[r²SCAN+rVV10 on r²SCAN geometries] bare (100) face of Si with tilted dimers in p(2×2) periodicity, one impact of a neutral 12 eV He atom, incident along the normal, on a line that passes 1.79 Å from Si at the top and 0.84 Å from Si 1.4 Å below the top, slab at 0 K, at the moment of the greatest force on the projectile (remark: not checked against measurements; one trajectory, not a mean): potential energy with respect to the substrate at rest and the projectile at infinite separation = 5.95 eV
[DFT (r2SCAN)] clean Pt(111) surface, one impact of a neutral 4 eV Xe atom, incident at 45° from the normal, on a line that passes 1.09 Å from Pt at the top and 1.00 Å from Pt at the top, slab at 0 K, at the moment of the greatest force on the projectile (remark: not checked against measurements; one trajectory, not a mean): potential energy with respect to the substrate at rest and the projectile at infinite separation = 1.82 eV